Calculated properties

Task: estimate the r2SCAN+rVV10 result for the Ru/o-Hf₀.₅Zr₀.₅O₂/Ru stack in short circuit ((111)-oriented Pca2_1 film, (0001)-oriented metal) (6 cation planes thick, ordered alloy, hcp Ru strained to fit the film, abrupt single-domain model, polarization counted from cubic fluorite, with Zn in place of all the outermost cations and 1 O removed for each outermost cation at its top interface, polarized away from the top interface, at the interface that the polarization points toward) (remark: not checked against measurements).
Answer: area-normalised count of contacts from film hafnium to electrode ruthenium 13.3 per nm², minimum distance between Hf in the film and Ru in the electrode 3.01 Å and ⟨d⟩ of Hf(film)–Ru(electrode) contacts 3.33 Å

Task: estimate the r2SCAN+rVV10 result for a shorted capacitor of polar (Pca21) HfO2 (111) between Ru(0001) electrodes (6 cation planes thick, hcp Ru strained to fit the film, abrupt single-domain model, polarization counted from cubic fluorite, with 1 O removed for each outermost cation at its top interface, polarized toward the top interface, at the interface that the polarization points toward) (remark: not checked against measurements).
Answer: area-normalised count of contacts from film hafnium to electrode ruthenium 44.6 per nm², minimum distance between Hf in the film and Ru in the electrode 2.55 Å and ⟨d⟩ of Hf(film)–Ru(electrode) contacts 3.16 Å

Q: What does r2SCAN+rVV10 give for a shorted capacitor of monoclinic (P21/c) HfO2 (001) between RuAl(110) electrodes (8 cation planes thick, clamped to the polar phase's lattice, twofold axis a along the polar phase's long axis, CsCl-type RuAl strained to fit the film, abrupt single-domain model, at the narrower of its two interfaces) (remark: not checked against measurements)?
A: The area-normalised count of contacts from film hafnium to electrode ruthenium is 14.0 per nm², the minimum distance between Hf in the film and Ru in the electrode is 2.65 Å, the ⟨d⟩ of Hf(film)–Ru(electrode) contacts is 3.15 Å, the area-normalised count of contacts from film hafnium to electrode aluminum is 10.2 per nm², the minimum distance between Hf in the film and Al in the electrode is 2.87 Å and the ⟨d⟩ of Hf(film)–Al(electrode) contacts is 3.17 Å.